Computed values

According to LDA, RuSi2 (space group Fm-3m) has a total DOS at the Fermi energy of 0.852 states/eV per atom. According to PBE, tetragonal Mg$_4$STe$_3$ (space group No. 115) (under biaxial strain of -0.75% in the (001) plane) has a unit cell dimension a of 4.445 Å, a lattice parameter c of 12.56 Å, a calculated density of 3.426 g/cm3, a mean nearest-neighbor separation of 2.694 Å, a min. S–1NN distance of 2.534 Å and a distance from S to its farthest first-shell neighbor of 2.534 Å. At the PBE+D3(BJ) level, trigonal Re$_2$SSe$_2$Te (space group No. 156) shows a mean density of states in a window of roughly ±0.2 eV centred on E$_F$ of 0.765 states/eV per atom, an electron spin polarization in an energy window around E$_F$ of 16.37 % and a largest on-site spin moment of 0.254 μ_B. According to PBE, rhombohedral HgZnTe$_2$ (mercury zinc telluride) (space group No. 160) has a softest optical mode frequency at q = 0 (negative if unstable) of 41.03 cm-1. At the PBE level, CsAg3O2 (space group P-3m1) (-1.6% biaxial strain in the (0001) plane) shows a V/N of 27 A^3/atom. According to PBE, tetragonal Mg$_2$Tl$_3$As$_3$ (magnesium thallium arsenide) (space group No. 99) (remark: doubtful) has a mean density of states in a window of roughly ±0.2 eV centred on E$_F$ of 0.367 states/eV per atom. At the LDA level, Ru (under biaxial strain of -1.2% in the (11$\bar{2}$0) plane) shows a mean density of states in a window of roughly ±0.2 eV centred on E$_F$ of 0.750 states/eV per atom, an average Fermi velocity of 6.880 10⁵ m/s, an E(ε) − E(0) of 9.568 meV per atom and a mean in-plane stress (negative in compression) of -9.825 GPa. According to PBEsol, YScInN3 (space group P3m1) (-3% uniaxial strain along [0001], other dimensions held) has a mean nearest-neighbor separation of 2.285 Å, a min. Sc–1NN distance of 2.231 Å and a distance from Sc to its farthest first-shell neighbor of 2.296 Å. According to optB88-vdW, hexagonal TiSSe (space group No. 187) (remark: doubtful) has a mean density of states in a window of roughly ±0.2 eV centred on E$_F$ of 0.316 states/eV per atom. According to PET-OMat-S (machine-learned potential), Al2PAs (space group R3m) (+2.4% biaxial strain in the (0001) plane, other dimensions held) has an E(ε) − E(0) of 13.98 meV per atom and a mean in-plane stress (negative in compression) of 4.003 GPa. At the PBE level, rhombohedral ScGaAs$_2$ (scandium gallium arsenide) (space group No. 166) shows a computed bandgap of 0.0 eV. According to PET-MAD-S 1.6 (machine-learned potential), rock salt SrS (space group No. 225) (uniaxially strained by +2% along [001]) has a softest optical mode frequency at q = 0 (negative if unstable) of 160.6 cm-1.